Simulation summary

compound	symmetry	system	method	remark	result
CaNi₃Al₂	P6/mmm, no. 191	-	r2SCAN+rVV10	-	density 5.07 g/cm³; energy above competing phases 26 meV/atom; cohesive energy 4.53 eV/atom; states at Fermi level 0.29 per eV per atom
La₃Bi₂Te(010) surface	Immm, no. 71	-	RPBE	on (010), O next to La, H to Bi and La	barrier to splitting gaseous H2O in RPBE 0.44 eV; barrier to splitting adsorbed H2O in RPBE 0.94 eV; transition-state energy for splitting H2O in RPBE 0.444 eV
orthorhombic SiAs₂	Pbam, no. 55	manganese in an interstitial position	the study of a defect in DD-RSH-CAM (with r2SCAN+rVV10's lattice and size correction)	-	defect's donor level by DD-RSH-CAM, below the conduction-band bottom 0.18 eV; defect's deepest level by DD-RSH-CAM, from the nearer band edge 0.36 eV
BaGa₂GeSe₆	P1, no. 1	-	the study of doping limits (r2SCAN+rVV10, against HSE06's band edges)	-	n-type doping limit below the conduction-band bottom 1.10 eV; p-type doping limit above the valence-band top 0.79 eV
BaGeSi₃O₉(112̄0) surface	P6̄c2, no. 188	-	r²SCAN	-	semilocal electron affinity 3.66 eV; semilocal ionisation energy 8.48 eV
ordered Mg₀.₂₅Hg₀.₂₅Zn₀.₅Se	I4̄, no. 82	neutral selenium vacancy, Se-rich conditions	r2SCAN+rVV10	-	defect formation energy 2.53 eV
Zr₂Se₃(001) surface	C2/m, no. 12	-	r²SCAN	-	surface energy 0.56 J/m²
MnNiP₂	Pmc2₁, no. 26	spin polarization neglected	r²SCAN	-	energy of formation -0.44 eV per atom
Hf₂BN	Cmcm, no. 63	-	r2SCAN+rVV10	-	energy of formation -1.40 eV per atom
Y2IrSi	Amm2	-	r²SCAN	-	net moment 0.00 μB per atom
Mg₂CdTe₃	Cc, no. 9	-	r2SCAN+rVV10	-	shear modulus 13 GPa; Young's modulus 36 GPa
Ba₃GaAs₃	Cmce, no. 64	-	r2SCAN+rVV10	-	shear modulus 21 GPa; Young's modulus 53 GPa
stannite Cu₂CdSiTe₄	-	-	the study of doping limits (r2SCAN, against HSE06's band edges)	-	n-type doping limit below the conduction-band bottom 0.70 eV; p-type doping limit above the valence-band top -0.05 eV; lower doping limit -0.05 eV
Ba2NF	R-3m	-	DD-r2SCANH with spin-orbit coupling	-	excess of the least direct gap over the band gap by DD-r2SCANH 0.00 eV
Mg3Rh2Cu	Cmmm	-	r2SCAN+rVV10	-	calculated band gap 0.00 eV
Mg₂Au	Pnma, no. 62	-	r²SCAN	-	density 7.16 g/cm³; energy above competing phases -9 meV/atom; cohesive energy 2.80 eV/atom; states at Fermi level 0.34 per eV per atom